The reaction O-[C3H9Si]* + GaMe3 → O-GaMe2* + [C3H9Si]Me (GaMe3 = trimethylgallium) at a full inhibitor layer of (dimethylamino)trimethylsilane (bound by SiMe3(NMe2) + H* → SiC3H9* + C2H7N; 2.5 per nm²) on amorphous HfO2 with 6.7 OH per nm² (1.19 nm² cell, gas at 10 Pa) was studied in transition-state theory on rev-vdW-DF2//r2SCAN+rVV10 (remark: not checked against measurements; one patch of a glass that a learned potential made; with estimated vibrations), where its log10 of the rate constant from the adsorbed state in s⁻¹ at 250 °C equals -9.3.
The reaction [CH3O3S]* + MoO2Cl2 → Cl* + [CH3O3S]MoO2Cl* at a full inhibitor layer of methanesulfonic acid (bound by MeSO3H → CH3SO3* + ½ H2; 5.6 per nm²) on bare TiN(100) (1.78 nm² cell, gas at 10 Pa) was studied in transition-state theory on r2SCAN+rVV10 (remark: not checked against measurements; from a constrained structure, not a true saddle; its electronic state is in doubt; the final products' energy is unknown; with estimated vibrations), where its log10 of the net rate per site in s⁻¹ at 250 °C, ignoring competing reactions equals -41.1, its log10 of the net rate per site in s⁻¹ at 400 °C, ignoring competing reactions equals -32.4 and its log10 of the net rate per site in s⁻¹ at 550 °C, ignoring competing reactions equals -26.8.
The reaction MoO2(acac)2 → MoO2(acac)* + acac* (MoO2(acac)2 = bis(acetylacetonato)dioxomolybdenum) on clean Ru(0001) (surface cell area 1.57 nm²) was studied in r2SCAN+rVV10 (remark: this method missed its lab check on barriers; a bond of the adsorbed molecule is much longer than in the gas; a higher saddle may lie on the way; an unconfirmed saddle), where its barrier height measured from the adsorbed state equals 0.59 eV.
The reaction HfCl4 → HfCl3* + Cl* at a full inhibitor layer of benzoic acid (bound by PhCOOH → C7H5O2* + ½ H2; 5.4 per nm²), less one molecule per cell, on clean Cu(111) (1.48 nm² periodic slab, gas held at 10 Pa) was studied in transition-state theory on r2SCAN+rVV10 (remark: not checked against measurements; from a constrained structure, not a true saddle; the inhibitors move aside, over an unknown barrier; the top may be a constrained point on the way into the layer; with estimated vibrations), where its lg(A/s⁻¹) for the forward reaction of the adsorbed reactant, T = 250 °C equals 13.1 and its log10 of the rate constant from the adsorbed state in s⁻¹ at 250 °C equals 3.4.
Within transition-state theory on optB88-vdW//r2SCAN+rVV10, (cyclopentadienyl)tris(dimethylamido)zirconium adsorbed on a full inhibitor layer of (dimethylamino)trimethylsilane (bound by SiMe3(NMe2) → SiC5H14N* + ½ H2; 2.0 per nm²), less one molecule per cell, on clean W(110) (surface cell area 1.48 nm²) (remark: not checked against measurements; with estimated vibrations) is found to have an Arrhenius Ea for molecular desorption at 250 °C of 1.87 eV, a log10(k_des/s⁻¹) for molecular desorption at 150 °C of 1.8, a log10(k_des/s⁻¹) for molecular desorption at 250 °C of 6.1 and a log10(k_des/s⁻¹) for molecular desorption at 350 °C of 9.0.
The reaction O-H* + MoO2Cl2 → O-MoO2Cl* + HCl at a full inhibitor layer of (dimethylamino)dimethyl(3,3,3-trifluoropropyl)silane (bound by SiMe2(C2H4CF3)(NMe2) + H* → SiC5H10F3* + C2H7N; 2.1 per nm²) on a-SiO2 (4.1 OH/nm²) (surface cell area 1.45 nm²) was studied in HSE06-D3(BJ)//r2SCAN+rVV10 (remark: not checked against measurements; an unconfirmed saddle; one patch of a glass that a learned potential made; the slab has a lower form), where its energy of the transition state with respect to the separated reactants equals 0.32 eV and its barrier height measured from the adsorbed state equals 0.87 eV.